{"compound": "Pd5Ag", "space_group": "P4/mmm", "method": "EAM (force field)", "atomic volume [Å3/atom]": 15}
{"compound": "Rb₄K₂Fe₂O₅", "space_group": "No. 8", "system": "Ba_K, 1 out of 4", "method": "GGA-PBEsol", "substitution energy [eV]": -0.4}
{"compound": "ordered Sc₀.₈₇₅In₀.₁₂₅N", "space_group": "No. 47", "system": "neutral In_Sc (site 1 of 4), vs. pure elements, 32 atoms/cell", "method": "HSE06 hybrid DFT", "remark": "doubtful: it includes the strain energy of another functional's geometry", "formation energy [eV]": 5.0}
{"compound": "MgLaNi₂P₂ (112̄0) surface", "space_group": "No. 164", "system": "5.9 Å slab", "method": "r2SCAN meta-GGA", "electron work function [eV]": 3.7}
{"compound": "KGaSe₂", "space_group": "No. 15", "method": "AM05", "atomic volume [Å3/atom]": 31}
{"compound": "Zr6CuAs2", "space_group": "P-62m", "system": "(10-10) surface, 6.4 Å film", "method": "GGA-PBEsol", "surface energy per unit area [J/m2]": 1.9}
{"compound": "Au2Ag3", "space_group": "Immm", "method": "GGA-PBEsol", "atomic volume [Å3/atom]": 17}
{"compound": "Ba3LaAu4", "space_group": "P4/mmm", "system": "Pt substituting for Au (8-fold site), 1 in 16", "method": "GGA-PBEsol", "DOS within ~0.4 eV of E_F [states/eV per atom]": 0.712}
{"compound": "Ca₃RhSn₃ (001) surface", "space_group": "No. 12", "system": "14.2 Å slab", "method": "r²SCAN+rVV10", "remark": "doubtful: it includes the strain energy of another functional's geometry", "surface energy per unit area [J/m2]": 0.8}
{"compound": "MgAsP", "space_group": "No. 33", "method": "HSE06 hybrid DFT", "m_e* [m₀]": 0.47}
{"compound": "Zr₄C₃O", "space_group": "No. 65", "method": "GGA-PBEsol", "DOS within ~0.4 eV of E_F [states/eV per atom]": 0.259, "Voigt–Reuss–Hill shear modulus [GPa]": 164.0, "VRH Young's modulus [GPa]": 398.4, "Poisson's ratio (Hill)": 0.215, "v_L (polycrystal) [km s⁻¹]": 8.077, "shear sound speed (polycrystalline) [km s⁻¹]": 4.869}
{"compound": "SrTa₂O₆", "space_group": "No. 62", "system": "K_Sr, 1 out of 4", "method": "GW (G₀W₀@r²SCAN)", "calculated largest energy gap near the Fermi level [eV]": 3.350, "calculated energy of the lowest unoccupied state relative to the highest occupied state [eV]": 1.178, "expt.": "undoped SrTa2O6 (orthorhombic, Pnma): band gap 4.4 eV"}
{"compound": "TaSnSe₂", "space_group": "No. 194", "system": "neutral Bᵢ, vs. pure elements, 32 atoms/cell", "method": "GGA-PBEsol", "remark": "doubtful: the cells may differ in a second way, such as a distortion that only some of them made, so their differences needn't come from the stated change", "formation energy [eV]": 2.1}
{"compound": "HfNi2As2", "space_group": "P-3m1", "system": "(11-20) surface, 5.9 Å film", "method": "r²SCAN+rVV10", "electron work function [eV]": 4.7}
{"compound": "AgZnTe₂ (110) surface", "space_group": "No. 122", "system": "4.4 Å slab", "method": "PBEsol+D3", "electron work function [eV]": 5.5}
{"compound": "Y5InTe4", "space_group": "I4/m", "method": "PET-OMAD-S (machine-learned potential)", "wavenumber of the lowest-lying optical phonon at the Brillouin zone centre (negative if imaginary) [cm⁻¹]": 51.43}
{"compound": "InGa5Al2N8", "space_group": "C222", "system": "neutral N-on-Ga antisite (site 2 of 3), 32-atom cell", "method": "r²SCAN+SOC", "calculated largest energy gap near the Fermi level [eV]": 0.705, "calculated energy of the lowest unoccupied state relative to the highest occupied state [eV]": 0.705}
{"compound": "La₂PTe", "space_group": "No. 160", "method": "r2SCAN meta-GGA", "lattice parameter a [Å]": 4.317, "lattice constant c [Å]": 23.12}
{"compound": "HgSbP (112̄0) surface", "space_group": "No. 156", "system": "3.8 Å slab", "method": "N12-SX", "remark": "doubtful: this k-mesh is coarse for a metal", "EA [eV]": 3.6}
{"compound": "NaAg₂Cl₃ (110) surface", "space_group": "No. 139", "system": "11.0 Å slab", "method": "r²SCAN-L", "ionization potential [eV]": 5.5}
{"compound": "CsCrSe2", "space_group": "R-3m", "method": "r2SCAN meta-GGA", "largest local spin magnetic moment μ_spin [μ_B]": 3.163}
{"compound": "YRh₄Ga₂Al", "space_group": "No. 166", "system": "neutral V_Rh (11-fold site), periodic cell with 32 atoms", "method": "BEEF-vdW", "DOS within ~0.4 eV of E_F [states/eV per atom]": 0.338}
{"compound": "In₇AlPAs₇", "space_group": "No. 25", "system": "neutral P_In (site 4 of 7), periodic cell with 32 atoms", "method": "MS1", "calculated energy of the lowest unoccupied state relative to the highest occupied state [eV]": 0.000}
{"compound": "BaPbHgO₂Br₂ (010) surface", "space_group": "No. 8", "system": "8.2 Å slab", "method": "r2SCAN meta-GGA", "ionization potential [eV]": 5.5}